Simulation summary

## Ag<sub>4</sub>Cu<sub>3</sub> [C2/m]
EAM (force field) results
volume: 14.8 Å³ per atom

## YBiO<sub>3</sub> [R3c]
GGA-PBEsol results
volume: 15.3 Å³ per atom

## BeZnSi<sub>2</sub>P<sub>4</sub> [Ama2]
r²SCAN results
volume: 17.9 Å³ per atom

## BaIrSO [P21/m]
r²SCAN results
volume: 20.8 Å³ per atom

## ordered Rb<sub>0.5</sub>K<sub>0.5</sub>HI<sub>2</sub> [I422]
GGA-PBEsol results
volume: 35.1 Å³ per atom

## CaMgF<sub>4</sub> [C2/c]
GGA-PBEsol results
volume: 12.2 Å³ per atom

## Co<sub>4</sub>Ni [I4/m]
r²SCAN results
volume: 10.7 Å³ per atom

## RuNi<sub>2</sub>Cu<sub>2</sub> [R-3m]
MACE-MPA-0 (machine-learned potential) results
volume: 12.1 Å³ per atom